1. Al4CuNi (P-3m1, trigonal): EAM (force field) (remark: doubtful: it relaxed to a cell whose proportions differ from the given one's by over 8%) bulk elastic modulus 92 GPa
2. ordered HfPtS1.5Se2.5 (Cm, monoclinic), 2D sheet, 2 monolayers: HSE06+D3 calculated smallest direct gap 1.352 eV
3. anti-ThCr2Si2-type BiLa2O2, Nb incorporated on the La sublattice, 25% Nb doping: r2SCAN meta-GGA unit-cell parameter a 4.013 Å, c-axis length 12.94 Å, ⟨d⟩ from the doped site to its 4 NNs 2.019 Å, change in cell volume per atom -12.02 %
4. CaAuIn (Pnma), (100) surface, 3.6 Å film: HSE06 hybrid DFT (remark: doubtful: it includes the strain energy of another functional's geometry) γ_surf 0.79 J m⁻²
5. In2Ga4As3Sb3 (P31m): r2SCAN meta-GGA unit-cell parameter a 7.383 Å, c-axis length 7.026 Å, crystal density 5.501 g/cm³, mean nearest-neighbour distance 2.544 Å, shortest interatomic distance 2.470 Å
6. ordered Cd0.5Zn0.5O(100) (Pna21, orthorhombic), film 5.9 angstroms in thickness: HSE06 hybrid DFT mean nearest-neighbour distance 1.935 Å, slab thickness between the outermost nuclei 4.054 Å, shortest interatomic distance 1.852 Å
7. cubic Laves phase Pt2Nd, Y incorporated on the Nd sublattice, sublattice concentration 1/8: DFT (PBEsol) unit-cell parameter a 7.649 Å, ⟨d⟩ from the doped site to its 16 NNs 3.200 Å, change in cell volume per atom -0.349 %
8. monoclinic Lu2O3 (C2/m): HSE06 hybrid DFT unit-cell parameter a 13.79 Å, cell length b 3.399 Å, c-axis length 8.439 Å, crystal density 10.19 g/cm³, mean nearest-neighbour distance 2.188 Å, β (conventional cell) 100.4 deg [expt.: Lu2O3 (phase not stated): density = 9.42 g/cm³ (cubic)]
9. rutile VO2(101) (P42/mnm, tetragonal), film 4.8 angstroms in thickness: r2SCAN meta-GGA mean nearest-neighbour distance 1.769 Å, slab thickness between the outermost nuclei 3.800 Å, shortest interatomic distance 1.764 Å
10. ZnRh5Mo4 (P4/mmm, tetragonal): PET-MAD-S 1.6 (machine-learned potential) Voigt–Reuss–Hill shear modulus 103.0 GPa, VRH Young's modulus 267.4 GPa, single-crystal elastic constant C11 387.0 GPa, single-crystal elastic constant C12 96.76 GPa, single-crystal elastic constant C13 176.0 GPa, single-crystal elastic constant C33 308.9 GPa
11. C14 Laves phase Ni2U, neutral Ni monovacancy (site 1 of 2), 36-atom supercell: DFT (PBEsol) density of electronic states g(E) within roughly 0.4 eV on either side of the Fermi level 1.828 states/eV per atom, spin polarization near the Fermi level 22.80 %, total magnetic moment per cell 14.9 μB, largest on-site spin moment 1.078 μB
12. BiAlSr2O6(100) (I4/m, tetragonal), film 8.3 angstroms in thickness: EV93 EA 4.60 eV
13. bridgmanite (MgSiO3) (Pnma, orthorhombic), Br incorporated on the O sublattice (4-fold site), sublattice concentration 1/24: DD-r2SCANH calculated maximum bandgap in the neighbourhood of the Fermi energy 5.896 eV, calculated HOMO-LUMO gap 2.164 eV, total magnetic moment per cell 1 μB, largest on-site spin moment 0.109 μB [expt.: undoped MgSiO3 (enstatite, Pbca): band gap = 8.8 eV (300 K, normal-incidence specular reflectance)]
14. KLi2AcBi2 (P-3m1), (11-20) surface, 7.3 Å film: HSE06 hybrid DFT calculated smallest direct gap 0.955 eV
15. Ti3Te4(110) (C2/m, monoclinic), film 3.6 angstroms in thickness: DFT-LDA calculated bandgap 0.00 eV
16. ordered Sn0.5Ge0.5SSe (P21/m, monoclinic), Ga incorporated on the Sn sublattice, sublattice concentration 1/4: HSE06 hybrid DFT (remark: doubtful: the moment doesn't fit the electron count, so bands are partly filled on this k-mesh) calculated maximum bandgap in the neighbourhood of the Fermi energy 0.428 eV, calculated HOMO-LUMO gap 0.000 eV, total magnetic moment per cell 0.500 μB, largest on-site spin moment 0.156 μB
17. NiFe4(10-11) (R-3m, rhombohedral), film 6.3 angstroms in thickness: r2SCAN meta-GGA magnetization M 2.50 μB/atom
18. Pt3Ti2S5Se5 (P3m1, trigonal), neutral S on the Ti site (next to 6 S), 45-atom supercell: optB88-vdW density of electronic states g(E) within roughly 0.4 eV on either side of the Fermi level 0.258 states/eV per atom
19. In7Pd2Ca(100) (I4/mmm, tetragonal), film 6.9 angstroms in thickness: r2SCAN+SOC density of electronic states g(E) within roughly 0.2 eV on either side of the Fermi level 0.569 states/eV per atom
20. BaH2TeO2F4 (Pmn21, orthorhombic), Al incorporated on the Te sublattice, sublattice concentration 1/4: r2SCAN+D3(BJ) total magnetic moment per cell 1 μB, largest on-site spin moment 0.176 μB
21. Co4Fe2CGe2(101) (I4/mmm, tetragonal), film 4.1 angstroms in thickness: PBEsol+DMFT long-time d-shell moment in the paramagnet (maximum over sites) 2.076 μB, maximum equal-time d-shell moment 2.452 μB
22. Sn3Au6Pd7 (P4/mmm, tetragonal): r2SCAN meta-GGA unit-cell parameter a 4.028 Å, c-axis length 16.61 Å
23. AlMg3Pd4 (Im-3m, cubic): EAM (force field) cell volume per atom 17.4 Å3/atom
24. Al3Ru (P42/mnm, tetragonal), Si incorporated on the Al sublattice (9-fold site), sublattice concentration 1/24: PET-OMat-S (machine-learned potential) substitution energy 0.17 eV